DFT results

At the r²SCAN+D3(BJ) level, Sb substituting for Te (next to 1 V and 2 Zr) in Zr3VTe8 (R-3m) (1 in 16) shows a density of states within about 0.4 eV of the Fermi energy of 0.427 states/eV per atom, a spin polarisation near the Fermi level of 34.31 %, a total magnetic moment per cell of 2.774 μB and a maximum local spin moment of 1.878 μB.

According to DFT-HSE06, a neutral N vacancy (site 3 of 5) in Ta3W5C3N5 (Pm) (32-atom cell) has a density of states within about 0.4 eV of the Fermi energy of 0.295 states/eV per atom.

According to TASK, GaAgMg6 (Fmmm) has a density of states within about 0.4 eV of the Fermi energy of 0.304 states/eV per atom.

At the DFT-r2SCAN level, Zr5In3 (Cmmm) shows a density of states within about 0.4 eV of the Fermi energy of 0.902 states/eV per atom.

At the DFT-r2SCAN level, neutral H in an interstitial position in Cu3Fe4TmO12 (Im-3) (40 atoms per supercell) shows a density of states within about 0.4 eV of the Fermi energy of 0.381 states/eV per atom, a spin polarisation near the Fermi level of -31.57 % and a maximum local spin moment of 3.295 μB.

According to DFT (LDA), Ni3FeP2 (C2/c) has a density of states within about 0.4 eV of the Fermi energy of 0.482 states/eV per atom.

According to DFT-HSE06, neutral H in an interstitial position in Hf4BN2 (Cmcm) (42 atoms per supercell) (remark: doubtful: the average over energy may be far from the value at the Fermi level itself, and can even change the other way) has a density of states within about 0.4 eV of the Fermi energy of 0.242 states/eV per atom.

At the DFT (LDA) level, a neutral Si vacancy in Cu4Nb4TaSi4 (I4/m) (26 atoms per supercell) shows a density of states within about 0.4 eV of the Fermi energy of 0.457 states/eV per atom.